DFT results

DFT (PBEsol) predicts that the (110) surface of BaSrSi [F-43m] (8.2 Å film) has a work function of 2.77 eV.

HSE06 hybrid DFT gives P(Se) (site 2 of 5) in a sheet of Mo₃Se₁₀W₂ (1 in 20) a lattice constant a of 3.287 Å, a lattice constant b of 28.50 Å, a height between the outermost atoms of 3.347 Å, a mean distance from the doped site to its 3 nearest neighbours of 2.364 Å and a change in area per atom of 0.271 %.

r2SCAN meta-GGA gives the (10-10) surface of Co₅W [P-62m] (7.5 Å film) (remark: doubtful) a work function of 4.46 eV.

optB86b-vdW predicts that a (0001)-oriented film of AlFe₂ (about 10 Å thick ({111} on the underlying cubic axes)) has a net moment of 1.40 μB/atom.

PBEsol+DMFT predicts that the (10-10) surface of B₆ScV₂ [P6/mmm] (4.5 Å film) has a largest lasting moment of a d shell in the paramagnet of 0.318 μB, a largest instantaneous moment of a d shell of 1.836 μB and a mass enhancement of the quasiparticles of 1.224.

HSE06 hybrid DFT predicts that the (11-20) surface of AlMg₂Pd₄Y [R-3m] (9.0 Å film) has a calculated band gap of 0.00 eV.

DFT-LDA gives Nb(Si) (site 1 of 2) in 4H-silicon carbide [P6₃mc] (1 in 16) (remark: doubtful) a net spin moment of the cell of 0.377 μB and a largest spin moment on one atom of 0.193 μB.

DFT (PBEsol) gives the (001) surface of orthorhombic strontium stannate [Pnma] (11.4 Å film) a surface energy of 1.27 J/m2.

SevenNet-0 (machine-learned potential) gives the (001) surface of CoLaSr [Cmcm] (5.9 Å film) a surface energy of 0.25 J/m2.

DFT (PBEsol) gives InGa4P4Sb [Imm2] a volume of 22.5 Å³/atom.

SCAN predicts that the (100) surface of RbLiSe [P4/nmm] (16.0 Å film) has an ionization energy of 4.12 eV.

DFT (PBEsol) gives the (11-20) surface of KUF6 [R-3] (3.8 Å film) a mean distance to the nearest neighbour of 2.138 Å, a distance between the film's outermost nuclei of 2.790 Å and a shortest distance between two atoms of 2.068 Å.

DFT (PBEsol) predicts that La(Mg)⁰ in Ge₂LaMgPt [I-4m2] (25-atom cell) has a density of states within about 0.4 eV of the Fermi level of 0.300 states/eV per atom.

DD-PBE0 gives Se(Br) (next to 2 K and 2 Sr) in Br₃KSr [Cmcm] (1 in 18) (remark: doubtful) a calculated widest gap near the Fermi level of 3.658 eV.

MACE-MPA-0 (machine-learned potential) gives the (010) surface of AsCoNi [Pnma] (5.2 Å film) a surface energy of 1.44 J/m2.

vdW-DF-cx gives FrInO₂ [I-42d] a mean electron mass of 0.26 m_e.